[DFT (PBEsol)] Al₃B₂Sb₅ in #160: frequency of the lowest Γ-point optical mode (negative values denote imaginary frequencies) = 35.44 1/cm
[PET-OMAD-S (machine-learned potential)] Nb-Au compound Nb₄Au in #69 (remark: without LO-TO splitting): highest optical phonon frequency at Γ = 201 1/cm
[DFT (PBEsol)] calcium zinc oxide CaZn₅O₆ in #157: C13 = 102.8 GPa, C33 = 173.7 GPa, C44 = 33.03 GPa, isotropic Poisson ratio (VRH) = 0.380, polycrystalline longitudinal sound velocity = 5.853 km/s, transverse acoustic velocity vT in polycrystalline form = 2.573 km/s
[DFT (PBEsol)] Nb₄AsP₃ in #5, +1.5% isotropic strain within the (001) plane: density of states within about 0.2 eV of the Fermi energy = 0.131 states/eV per atom, total energy per atom referenced to zero strain = 9.642 meV atom⁻¹, half-trace of the in-plane stress tensor (compression negative) = 6.216 GPa
[GFN1-xTB (tight binding)] TiGe₃C₄ in #156: C13 = 81.21 GPa, C33 = 295.2 GPa, C44 = 59.70 GPa, isotropic Poisson ratio (VRH) = 0.280, polycrystalline longitudinal sound velocity = 7.062 km/s, transverse acoustic velocity vT in polycrystalline form = 3.902 km/s
[r2SCAN meta-GGA] BaAgO2 in Cmmm: density of states within about 0.2 eV of the Fermi energy = 0.436 states/eV per atom
[optB88-vdW] Ga₂PSb in #160, +2.4% isotropic strain within the (0001) plane: calculated band gap = 0.00 eV
[MACE-MPA-0 (machine-learned potential)] Y4Ga2O in I4/mmm: formation enthalpy = -1.23 eV/atom
[DFT (PBEsol)] Nd2AuZnSi2 in P-6m2: volumetric mass density = 7.948 g/cm³, mean NN distance = 2.691 angstrom, a = 4.251 angstrom, lattice constant c = 8.102 angstrom, mean distance between the neodymium site and the 12 closest atoms = 3.182 angstrom
[optB88-vdW] Ca-Au-Zn-Sn compound CaAuZn₂Sn in #107: density of states within about 0.2 eV of the Fermi energy = 0.451 states/eV per atom
[HSE06 hybrid DFT] Ga₃Ni₃RuFe₂Mn₃ in #44: total magnetic moment per atom = 1.49 Bohr magnetons per atom
[DFT (PBEsol)] Hf-Zr-Ag compound HfZr₄Ag in #123: K0 = 105 GPa
[DFT (PBEsol)] Cs3Ag2Cl2Br3 in I4/mmm: cell volume per atom = 35.5 A^3/atom
[HSE06 hybrid DFT] strontium bismuth oxide Sr₂Bi₂O₇ in #74, +1% isotropic strain within the (010) plane: cell volume per atom = 15.2 A^3/atom
[r2SCAN meta-GGA] cesium zinc thallium fluoride CsZnTlF₄ in #107, +2% strain applied along the [001] axis: mean strain normal to the load axis = -0.382 %
[HSE12] CaMg₂BN₃ in #194, -1.5% isotropic strain within the (0001) plane: calculated lowest direct bandgap = 2.448 eV, total energy per atom referenced to zero strain = 3.996 meV atom⁻¹, half-trace of the in-plane stress tensor (compression negative) = -3.091 GPa